We ran DFT (r2SCAN) on α-eucryptite (LiAlSiO4) (remark: signs depend on the cell's orientation) and found that its electronic part of the linear electro-optic coefficient r33 is 0.00 pm/V, its electronic part of the linear electro-optic coefficient r22 is -0.02 pm/V, its electronic part of the linear electro-optic coefficient r11 is 0.00 pm/V, its electronic part of the linear electro-optic coefficient r51 is 0.00 pm/V, its electronic part of the linear electro-optic coefficient r41 is 0.00 pm/V and its electronic part of the linear electro-optic coefficient r13 is 0.00 pm/V.